Calculated properties

formula, space group, case, method, result
Bi2La2LuPSbY, Pm, -, BEEF-vdW, volume 32 Å³/atom
AgBaS2ScSe, Cmcm, under an applied pressure of 3 GPa, TASK, calculated band gap 1.9 eV